r2SCAN+rVV10 run on monoclinic EuPSe3 (space group P21/c) finished: distance between the nearest phosphorus and selenium atoms = 2.19 Å, distance between the nearest europium and selenium atoms = 3.11 Å
DFT-r2SCAN run on Zr6TiBi2 (space group P-62m) finished: distance between the nearest zirconium and titanium atoms = 2.72 Å, distance between the nearest zirconium and bismuth atoms = 3.04 Å
r2SCAN+rVV10 run on monoclinic Y6SiAs2Te3 (space group C2/m) finished: distance between the nearest yttrium and silicon atoms = 2.83 Å, distance between the nearest yttrium and arsenic atoms = 2.87 Å, distance between the nearest yttrium and tellurium atoms = 3.11 Å
r2SCAN+U run on triclinic Yb2Cu(SO4)2(TeO3)2 (space group P-1) finished: distance between the nearest sulfur and oxygen atoms = 1.46 Å, distance between the nearest tellurium and oxygen atoms = 1.88 Å, distance between the nearest copper and oxygen atoms = 1.96 Å, distance between the nearest ytterbium and oxygen atoms = 2.22 Å
DFT-r2SCAN run on monoclinic Ti2RhPt6 (space group C2/m) finished: distance between the nearest titanium and platinum atoms = 2.64 Å, distance between nearest platinum atoms = 2.66 Å, distance between the nearest titanium and rhodium atoms = 2.69 Å
DFT-r2SCAN run on tetragonal CaFeNiGe2 (space group I-4m2) finished: distance between the nearest iron and germanium atoms = 2.39 Å, distance between the nearest nickel and germanium atoms = 2.39 Å, distance between the nearest calcium and germanium atoms = 3.14 Å
DFT-r2SCAN run on orthorhombic Y4Sc5 (space group Fmmm) finished: distance between nearest scandium atoms = 3.26 Å, distance between the nearest yttrium and scandium atoms = 3.27 Å
r2SCAN+rVV10 run on orthorhombic Ba2BeP2 (space group Ibam) finished: distance between the nearest beryllium and phosphorus atoms = 2.33 Å, distance between the nearest barium and beryllium atoms = 3.12 Å
DFT-r2SCAN run on Ba2YBiO6 (space group C2/m) finished: distance between the nearest bismuth and oxygen atoms = 2.10 Å, distance between the nearest yttrium and oxygen atoms = 2.23 Å, distance between the nearest barium and oxygen atoms = 2.75 Å
DFT-r2SCAN run on monoclinic YRh8P2 (space group C2/m) finished: distance between the nearest rhodium and phosphorus atoms = 2.21 Å, distance between the nearest yttrium and phosphorus atoms = 3.01 Å
r2SCAN+rVV10 run on triclinic C4H7N5O (space group P-1) finished: distance between the nearest hydrogen and nitrogen atoms = 1.01 Å, distance between the nearest carbon and hydrogen atoms = 1.09 Å, distance between the nearest carbon and oxygen atoms = 1.22 Å, distance between the nearest carbon and nitrogen atoms = 1.32 Å
r2SCAN+U run on monoclinic LiTl2Pu3O12 (space group C2/m) finished: distance between the nearest plutonium and oxygen atoms = 1.78 Å, distance between the nearest lithium and oxygen atoms = 2.05 Å, distance between the nearest thallium and oxygen atoms = 2.85 Å
DFT-r2SCAN run on Hf3Ti3Sn (space group P63/m) finished: distance between nearest titanium atoms = 2.81 Å, distance between the nearest hafnium and tin atoms = 2.93 Å
DFT-r2SCAN run on triclinic Lu5GaS9 (space group P-1) finished: distance between the nearest gallium and sulfur atoms = 2.25 Å, distance between the nearest lutetium and sulfur atoms = 2.62 Å
DFT-r2SCAN run on tetragonal Y6CoZn (space group I4/mmm) finished: distance between the nearest yttrium and cobalt atoms = 3.02 Å, distance between the nearest yttrium and zinc atoms = 3.02 Å, distance between nearest yttrium atoms = 3.39 Å
r2SCAN+rVV10 run on monoclinic C16H12F4N2 (space group P21/c) finished: distance between the nearest carbon and hydrogen atoms = 1.08 Å, distance between the nearest carbon and nitrogen atoms = 1.27 Å, distance between the nearest carbon and fluorine atoms = 1.34 Å, distance between nearest carbon atoms = 1.38 Å
r2SCAN+rVV10 run on triclinic C14H15ClCuN2O7 (space group P-1) finished: distance between the nearest hydrogen and oxygen atoms = 0.97 Å, distance between the nearest hydrogen and carbon atoms = 1.08 Å, distance between the nearest carbon and oxygen atoms = 1.22 Å, distance between the nearest nitrogen and carbon atoms = 1.34 Å, distance between nearest carbon atoms = 1.38 Å, distance between the nearest nitrogen and copper atoms = 1.96 Å
r2SCAN+rVV10 run on monoclinic KSb2F7 (space group P21/c) finished: distance between the nearest antimony and fluorine atoms = 1.93 Å, distance between the nearest potassium and fluorine atoms = 2.59 Å
r2SCAN+rVV10 run on RaGdCuTe3 (space group Cmcm) finished: distance between the nearest copper and tellurium atoms = 2.65 Å, distance between the nearest gadolinium and tellurium atoms = 3.03 Å, distance between the nearest radium and tellurium atoms = 3.54 Å
DFT-r2SCAN run on orthorhombic Ti5Ge2As2 (space group Cmce) finished: distance between nearest germanium atoms = 2.55 Å, distance between the nearest titanium and arsenic atoms = 2.58 Å
DFT-r2SCAN run on monoclinic CsRbNaF3 (space group P21/m) finished: distance between the nearest sodium and fluorine atoms = 2.26 Å, distance between the nearest rubidium and fluorine atoms = 2.78 Å, distance between the nearest cesium and fluorine atoms = 2.95 Å
DFT-r2SCAN run on tetragonal YNiRh4Ga2 (space group P4/mmm) finished: distance between the nearest nickel and rhodium atoms = 2.58 Å, distance between the nearest rhodium and gallium atoms = 2.58 Å, distance between the nearest yttrium and rhodium atoms = 2.77 Å
DFT-r2SCAN run on Ca3ZnGa2 (space group P4/mmm) finished: distance between the nearest calcium and gallium atoms = 3.16 Å, distance between the nearest calcium and zinc atoms = 3.17 Å
DFT-r2SCAN run on orthorhombic LaRuIn4 (space group Pmma) finished: distance between the nearest ruthenium and indium atoms = 2.61 Å, distance between the nearest lanthanum and ruthenium atoms = 3.04 Å
r2SCAN+U run on monoclinic Na2CaNpO4 (space group P2/m) finished: distance between the nearest neptunium and oxygen atoms = 2.19 Å, distance between the nearest calcium and oxygen atoms = 2.36 Å, distance between the nearest sodium and oxygen atoms = 2.44 Å
DFT-r2SCAN run on trigonal Sr2YS3 (space group P-3m1) finished: distance between the nearest yttrium and sulfur atoms = 2.82 Å, distance between the nearest strontium and sulfur atoms = 2.96 Å
r2SCAN+U run on AcNpTiO6 (space group P312) finished: distance between the nearest titanium and oxygen atoms = 1.98 Å, distance between the nearest neptunium and oxygen atoms = 2.13 Å, distance between the nearest actinium and oxygen atoms = 2.55 Å
DFT-r2SCAN run on monoclinic ScCuSi3 (space group P2/m) finished: distance between the nearest copper and silicon atoms = 2.23 Å, distance between the nearest scandium and silicon atoms = 2.89 Å
DFT-r2SCAN run on Sc2AuSi3 (space group Fmmm) finished: distance between nearest silicon atoms = 2.28 Å, distance between the nearest gold and silicon atoms = 2.35 Å, distance between the nearest scandium and silicon atoms = 2.92 Å, distance between the nearest scandium and gold atoms = 2.99 Å
DFT-r2SCAN run on tetragonal Rh3PdPt12 (space group P4/mmm) finished: distance between nearest platinum atoms = 2.76 Å, distance between the nearest rhodium and platinum atoms = 2.76 Å, distance between the nearest palladium and platinum atoms = 2.77 Å
r2SCAN+rVV10 run on orthorhombic Pb2US4 (space group Pbam) finished: distance between the nearest uranium and sulfur atoms = 2.67 Å, distance between the nearest lead and sulfur atoms = 2.87 Å
r2SCAN+rVV10 run on monoclinic C4H12Br4PtS2 (space group P21/c) finished: distance between the nearest carbon and hydrogen atoms = 1.09 Å, distance between the nearest carbon and sulfur atoms = 1.79 Å, distance between the nearest platinum and sulfur atoms = 2.37 Å, distance between the nearest platinum and bromine atoms = 2.49 Å